Calculated properties

At the r2SCAN level, a Ga atom (bonded to 4 O at 1.81 to 1.90 Å) (the higher in coupling of 2 such) in a-InGaZnO (In:Ga:Zn = 1:3:2) (defect-free, quenched sample 2) (remark: such values missed their lab check; a learned potential made the glass) shows a ⁷¹Ga quadrupole coupling constant (C_Q) of -7.8 MHz and a quadrupole asymmetry parameter η of 0.87. According to r2SCAN ΔSCF on r2SCAN+rVV10 geometries, an N atom (bonded to 2 C and Zr) of intact adsorbed Zr(NMe2)4 on Ru(0001) (clean surface) (coverage 0.99 per nm²) (remark: its lab check passed, but had no case like this; the hole is probably overscreened in this small cell; a charge-transfer final state, so the main line may lie higher) has a binding energy of the N 1s photoemission line (zero at the Fermi level, calibrated using one measured line) of 397.91 eV. At the HSE06-D3(BJ)//r2SCAN+rVV10 level, the reaction Ge2H6(g) → GeH3* + GeH3* (dissociative adsorption) at neighbouring atoms of two dimers in one row (bare Ge and bare Ge) on otherwise H-covered Si(001)-2×1 (2.36 nm² cell) (remark: not checked against measurements) shows an E_ads of the unreacted molecule (negative = bound) of -0.68 eV and an overall reaction energy, from the separated reactants to the product of -2.68 eV. At the transition-state theory on rev-vdW-DF2//r2SCAN+rVV10 level, the reaction C2F3O2* + H* → CF3COOH at a full inhibitor layer of CF3COOH (bound by CF3COOH + OH* → C2O2F3* + H2O; 3.4 per nm²) on amorphous SiO2 with 4.1×10¹⁴ OH/cm² (1.45 nm² cell) (remark: r2SCAN+rVV10 missed its lab check on layers' densities and losses; one patch of a glass that a learned potential made; the adsorbed product is no minimum; the slab has a lower form) shows an activation energy from the local Arrhenius slope for gaseous product desorption at 250 °C of 0.50 eV and a log10 of the desorption rate constant of the gaseous product in s⁻¹ at 250 °C of 12.4.